HSE06 on r2SCAN geometries run on 2H-CdS (P6₃mc) doped with Br at 6.25% of the S sites (1.2×10²¹ Br per cm³), ordered doping with neutral centers, lattice parameters constrained to undoped r2SCAN+rVV10 values, excluding spin-orbit coupling (remark: this method missed its lab check) finished: E_F relative to the VB edge = 3.432 eV, shift of the absorption edge to higher energy = 1.475 eV, optical effective mass of electrons m*_opt = 0.476 m0, ħω_p = 1.90 eV
LAK on r2SCAN geometries run on Ge-substituted AlP (F-43m, 1.56% Ge occupancy on the Al site, 3.8×10²⁰ cm⁻³), periodic neutral impurities, r2SCAN lattice of the undoped host, spin-orbit coupling neglected (remark: the same calculation in HSE06 missed its lab check; dopant states pin the Fermi level, so the carrier count is an estimate) finished: E_F relative to the VB edge = 2.499 eV, optical effective mass of electrons m*_opt = 0.406 m0, ħω_p = 0.682 eV
r2SCAN meta-GGA run on InGaZnO4:Zr (R3m) at a doping concentration of 4.9×10²⁰ cm⁻³ (4% of In replaced), periodically doped crystal, Ga and Zn segregated by layer, neutral dopants, cell held at the pristine r2SCAN size and shape, no spin-orbit interaction (remark: the same calculation in HSE06 missed its lab check) finished: E_F relative to the VB edge = 2.551 eV, shift of the absorption edge to higher energy = 0.809 eV, optical effective mass of electrons m*_opt = 0.357 m0, ħω_p = 1.38 eV
LAK on r2SCAN geometries run on MgZnO2 (Pmc21) with Al on 3.12% of the Mg sites (6.6×10²⁰ cm⁻³), ordered alloy, periodic array of neutral dopants, at the undoped r2SCAN lattice, no spin-orbit coupling (remark: the same calculation in HSE06 missed its lab check) finished: E_F relative to the VB edge = 3.553 eV, shift of the absorption edge to higher energy = 0.704 eV, optical effective mass of electrons m*_opt = 0.442 m0, ħω_p = 1.44 eV